DFT results

Crystal, Space group, Method, V/N [Å³ per atom]
CuSeTeTl3, "I213, No. 199", HSE06+D3, 32.6